First-principles data

Q: What does r2SCAN+rVV10 give for Ag2CuO4P (space group P2_1/c, no. 14) (remark: the magnetic order is undecided)?
A: The maximum atomic magnetic moment μ_max is 0.65 μB, the μ_0M is 0.10 T, the modulus of the electron spin polarization P(E_F) is 86 % and the lowest energy among non-FM spin configurations, referenced to FM is 0.0 meV per magnetic atom.

Task: estimate the r2SCAN+U result for BeCu3Fe8O16 (space group C2, no. 5).
Answer: maximum atomic magnetic moment μ_max 3.97 μB, μ_0M 0.00 T and lowest energy among non-FM spin configurations, referenced to FM -48 meV per magnetic atom

Q: What does r2SCAN+rVV10 give for TiMn3RuP4 (space group C2/m)?
A: The maximum atomic magnetic moment μ_max is 3.35 μB, the μ_0M is 0.02 T, the modulus of the electron spin polarization P(E_F) is 28 % and the lowest energy among non-FM spin configurations, referenced to FM is -56 meV per magnetic atom.

Q: What does r2SCAN give for O6Ta2V (space group Pbcn, no. 60)?
A: The maximum atomic magnetic moment μ_max is 2.09 μB, the μ_0M is 0.00 T and the lowest energy among non-FM spin configurations, referenced to FM is -51 meV per magnetic atom.

Task: estimate the r2SCAN result for Mn3Ti2Zr3 (space group P6/mmm, no. 191).
Answer: maximum atomic magnetic moment μ_max 3.13 μB, μ_0M 0.07 T, modulus of the electron spin polarization P(E_F) 5 % and lowest energy among non-FM spin configurations, referenced to FM -137 meV per magnetic atom

Task: estimate the r2SCAN+U+rVV10 result for Nb2O7V (space group Cc, no. 9) (remark: the magnetic order is undecided).
Answer: maximum atomic magnetic moment μ_max 0.78 μB, μ_0M 0.10 T and lowest energy among non-FM spin configurations, referenced to FM 0.0 meV per magnetic atom

Task: estimate the r2SCAN result for CoGe2Mn3 (space group P-6m2, no. 187).
Answer: maximum atomic magnetic moment μ_max 3.67 μB, μ_0M 0.00 T, modulus of the electron spin polarization P(E_F) 0.00 % and lowest energy among non-FM spin configurations, referenced to FM -46 meV per magnetic atom

Q: What does r2SCAN give for In3O5 (space group P2_1/c, no. 14) (remark: the magnetic order is undecided)?
A: The maximum atomic magnetic moment μ_max is 0.56 μB, the μ_0M is 0.00 T and the lowest energy among non-FM spin configurations, referenced to FM is -1 meV per magnetic atom.

Task: estimate the r2SCAN+U result for F3InMn (space group P2_13, no. 198).
Answer: maximum atomic magnetic moment μ_max 4.28 μB, μ_0M 0.00 T and lowest energy among non-FM spin configurations, referenced to FM -12 meV per magnetic atom

Task: estimate the r2SCAN result for BaCu4O5 (space group C2/m, no. 12).
Answer: maximum atomic magnetic moment μ_max 0.61 μB, μ_0M 0.00 T, modulus of the electron spin polarization P(E_F) 0.00 % and lowest energy among non-FM spin configurations, referenced to FM -40.6 meV per magnetic atom

Q: What does r2SCAN give for Mo2Ni3Si3Tc (space group Pnma, no. 62) (remark: the magnetic order is undecided)?
A: The maximum atomic magnetic moment μ_max is 0.27 μB, the μ_0M is 0.00 T, the modulus of the electron spin polarization P(E_F) is 0.00 % and the lowest energy among non-FM spin configurations, referenced to FM is -3 meV per magnetic atom.

Task: estimate the r2SCAN result for Ni5Zn (space group P-62m, no. 189).
Answer: maximum atomic magnetic moment μ_max 0.64 μB, μ_0M 0.47 T, modulus of the electron spin polarization P(E_F) 72 % and lowest energy among non-FM spin configurations, referenced to FM 19 meV per magnetic atom